Simulation summary

r²SCAN gives HfNbSi2 (space group P2_1/c, no. 14) a ΔH_f of -0.73 eV atom⁻¹.
G0W0 from HSE06 with spin-orbit coupling gives Bi2Sb2Se3 (space group R-3m, no. 166) (start: HSE06) a G₀W₀ margin of the topological class of 1.14 eV, an E_inv (G0W0, negative for inverted bands) of -1.24 eV and a lasting inversion energy from one-shot GW of -1.14 eV.
r²SCAN gives Heusler Co2VSi a shear modulus μ of 110 GPa and a Young's modulus of 287 GPa.
r2SCAN+U predicts that MnTcO3 (space group C2/c, no. 15) has a cell volume per atom of 11.5 Å^3/atom.
r²SCAN predicts that NaAgFe2S4 (space group Pc, no. 7) has a maximum magnetic moment on an individual atom of 3.36 μB, a J_s of 0.00 T and a magnetic energy difference ΔE = E_other − E_FM (lowest-energy other order) of -500 meV per magnetic atom.
r2SCAN+rVV10 predicts that AlAsF6 (space group R-3) has a net spin moment of 0.00 Bohr magnetons per atom.
r²SCAN gives C54 TiSi2 a net spin moment of 0.00 Bohr magnetons per atom.
r²SCAN predicts that BiBeRuO5 (space group P-1, no. 2) has a shear modulus μ of 79 GPa and a Young's modulus of 199 GPa.
r2SCAN+rVV10 predicts that LaAgSb2O5 (space group Pca2_1, no. 29) has a ΔH_f of -1.96 eV atom⁻¹.
r²SCAN gives RuNb2O5 (space group C2/m) a ΔH_f of -2.46 eV atom⁻¹.
r²SCAN predicts that La3Au5Si2 (space group P4/mmm, no. 123) (remark: the magnetic order is undecided) has a maximum magnetic moment on an individual atom of 0.20 μB, a J_s of 0.05 T and an absolute spin polarisation at the Fermi level of 4 %.
r²SCAN gives rock-salt LaAs (space group Fm-3m, no. 225) a net spin moment of 0.00 Bohr magnetons per atom.